Within DFT-r2SCAN, LaRh3SnB [Cmcm] is found to have a 5d-projected local density of states at the Fermi level per eV per lanthanum atom of 0.41, a 4f-projected local density of states at the Fermi level per eV per lanthanum atom of 0.060, a 4d-projected local density of states at the Fermi level per eV per rhodium atom of 0.29, a 5s-projected local density of states at the Fermi level per eV per tin atom of 0.018, a 5p-projected local density of states at the Fermi level per eV per tin atom of 0.34 and a 2p-projected local density of states at the Fermi level per eV per boron atom of 0.19. Within DFT-r2SCAN, Cs₂RbCrH₆ [Fm3̄m, no. 225] is found to have an unsigned quadrupole coupling constant (QCC) of Rb of 0.028 MHz, a maximum rubidium nuclear quadrupole resonance (NQR) frequency of 0.014 MHz, a V_zz(Cr) of 0.00 ×10²¹ V/m², a V_zz(H) of 0.70 ×10²¹ V/m², a (V_xx − V_yy)/V_zz at the H site of 0.00 and an unsigned quadrupole coupling constant (QCC) of H of 0.048 MHz. Within DFT-r2SCAN, Ca₂Ni₄GaSn₃ [P4̄m2, no. 115] is found to have a Fermi-level density of states of 0.57 per eV per atom. Within r2SCAN+rVV10, Y₃Bi₂As [P3̄m1, no. 164] is found to have an avg. Im ε_inter for λ from 800 to 2500 nm of 9.3. La21Co8Sn7C12 [Fm-3m] was studied in DFT-r2SCAN, where its Bader partial charge averaged over La sites equals 1.44 e, its Bader partial charge averaged over Co sites equals 0.12 e, its Bader partial charge averaged over Sn sites equals -1.98 e and its Bader partial charge averaged over C sites equals -1.45 e. Within DFT-r2SCAN, SrAgCuSe2 [C2/m] is found to have a V_zz(Cu) of 7.93 ×10²¹ V/m², a (V_xx − V_yy)/V_zz at the Cu site of 0.30, an unsigned quadrupole coupling constant (QCC) of Cu of 42.2 MHz and a maximum copper nuclear quadrupole resonance (NQR) frequency of 21.4 MHz. Sc₆Ru₅Al [Immm, no. 71] was studied in DFT-r2SCAN, where its optical absorption per unit volume of a small spherical particle in water between 400 and 700 nm equals 15 μm²/μm³ and its optical absorption per unit volume of a small spherical particle in water between 700 and 1350 nm equals 6.8 μm²/μm³. EuPdGa₃ [Cmcm, no. 63] was studied in DFT-r2SCAN, where its elastic modulus c44 equals 44.3 GPa, its elastic modulus c55 equals 64.6 GPa and its elastic modulus c66 equals 35.7 GPa.